Calculated properties

bare MgO(100), surface Mg atom (bonded to 5 O; 2.2 Å below the adsorbate-free surface's top heavy atom) beside reacted SiMe3Cl (split into C3H9Si (on O) and Cl (on Mg)), coverage 0.71 per nm² by r²SCAN ΔSCF on r²SCAN+rVV10 geometries (remark: its lab check passed, but had no case like this; other products may be lower) -> XPS chemical shift of Mg 2p3/2 from the substrate component 0.51 eV, initial-state Mg 2p3/2 chemical shift referenced to the substrate signal 0.53 eV, final-state term of ΔE$_{B}$(Mg 2p3/2) relative to the substrate peak -0.02 eV